Computed values

Compound	Symmetry	System	Theory	Remark	Result
elementary step CCHCHCHC* + * → CHCHC* + CHC* on Al-terminated Al3Ti(110)	-	-	RPBE//rev-vdW-DF2	-	activation energy from the adsorbed reactant 1.27 eV
Si–Ge bond cleavage in Si(GeH3)F2-GeH3 (a cluster model of SiGe) by OH⁻ in aqueous solution	-	associative pathway, 3 additional explicit waters, etchant concentration 1 mol/L	ωB97M-V/SMD//B3LYP-D4	this method missed its lab check; rough, as its top isn't a saddle; ωB97M-V's barriers for Ge and SiGe are far above those from measured etch rates	maximum Gibbs energy rise from the reactants or any minimum to a later transition state at 25 °C 39.2 kJ mol⁻¹; log10 k (Eyring, per bond, k in s⁻¹, 25 °C, 1 M etchant) 5.9
gaseous SnCl4(NHMe2)	-	name: tetrachloro(dimethylamine)tin	ωB97X-D3(BJ)	-	zero-point energy 2.776 eV
amorphous Al2O3 with 7.2 OH per nm²	-	reaction O-H* + PH2(tBu) → O-PH2* + isobutane (PH2(tBu) = (tert-butyl)phosphine), 1.11 nm² cell, gas at 10 Pa	transition-state theory on ωB97M-V//r2SCAN+rVV10	r2SCAN+rVV10 missed its lab check on sticking probabilities; one patch of a glass that a learned potential made; other bonds change too; the slab has a lower form; with estimated vibrations	log10 of the surface reaction rate constant relative to the adsorbed state, k in s⁻¹, T = 250 °C -15.8
the B20 CoSi(001) / 7.8 N atoms per nm² / B20 CoSi(001) junction	-	listed from the bottom up, close-packed rows parallel	PBEsol + Landauer transport	the same calculation in r2SCAN missed its lab check on sharp joins of pure metals; an idealized interface; sensitive to the cell, as the crystal has few channels; may not be converged; its magnetic state is unsure; a lower structure may exist	AR_↑ 86.9 fΩ m²; specific resistance of the spin-down channel 70.3 fΩ m²
isolated neutral K–Fe atom pair	-	lowest-energy electronic solution found, vs. two non-interacting atoms	scalar-relativistic CCSD(T)	not checked against measurements	two-body interaction energy at 0.5 Å separation 953.0 eV; two-body interaction energy at 0.6 Å separation 530.8 eV; two-body interaction energy at 0.7 Å separation 289.4 eV; two-body interaction energy at 0.8 Å separation 167.6 eV; two-body interaction energy at 0.9 Å separation 104.0 eV; two-body interaction energy at 1 Å separation 67.63 eV
aqueous cleavage of the Al-O bond of Al(OH)2(H2O)-OAl(OH)2(H2O) (a cluster model of Al2O3) by oxalic acid	-	explicit solvation by 3 further H2O, 1 mol dm⁻³ etchant, mechanism in which the metal first coordinates the new ligand	r2SCAN-D4/SMD//B3LYP-D4	this method missed its lab check; the metal has fewer neighbors than in many solids, so may react far more easily than its film; the metal may hold too few waters; ωB97M-V's barriers on metals are below measured ones; forms with a further bridge, which can be much lower, were left out	maximum Gibbs energy rise from the reactants or any minimum to a later transition state at 25 °C 72.4 kJ mol⁻¹; log10 k (Eyring, per bond, k in s⁻¹, 25 °C, 1 M etchant) 0.1
YMgGa	P-62m	r2SCAN structure	r2SCAN+SOC + Boltzmann transport with a constant mean free path	the same calculation in r2SCAN missed its lab check; the mean Hall coefficient's sign depends on the scattering that is assumed; so anisotropic that a polycrystal's value can lie far from the mean	295 K ordinary Hall coeff. (low field, B along a, − for electrons, + for holes) -76.0 ×10⁻¹⁰ m³/C; initial slope dρ_H/dB of the ordinary Hall resistivity at 295 K for B ∥ c (negative if electron-like) 93.0 ×10⁻¹⁰ m³/C; direction-averaged initial slope dρ_H/dB of the ordinary Hall resistivity at 295 K (negative if electron-like) -19.6 ×10⁻¹⁰ m³/C